Simulation summary

Crystal & System & Theory & Remark & Result \\
\hline
dimerized Si0.5Ge0.5(100)-(2×1) with all dimer atoms singly capped by hydrogen & etch step (*Ge)2(*SiH)Ge• + CH3F(g) → (*Ge)2(*SiH)GeF + CH3(g) (the dangling bond taking F from CH3F), 1.22 nm² surface cell & r²SCAN+rVV10 & one random arrangement of the alloy & Ge-F distance at the transition state (a bond that the reaction forms) 2.04 Å; fluorine–carbon separation in the transition state for the bond that breaks 1.76 Å; lower bound on the magnitude of the TS imaginary frequency 655 cm⁻¹ \\
Ge(100)-(2×1), with one I on each dimer atom & etch step (*Ge)2(*GeI)GeI + HF(g) → (*Ge)2GeIF + *GeHI (HF breaking the Ge-Ge dimer bond), 1.28 nm² cell & r²SCAN+rVV10 & - & interatomic Ge-F distance in the activated complex (bond made by the reaction) 2.00 Å; interatomic Ge-H distance in the activated complex (bond made by the reaction) 1.77 Å; interatomic F-H distance in the activated complex (bond cleaved by the reaction) 1.15 Å; Ge–Ge distance at the saddle point, bond broken by the reaction 3.31 Å; minimum possible magnitude of the TS imaginary frequency 734 cm⁻¹ \\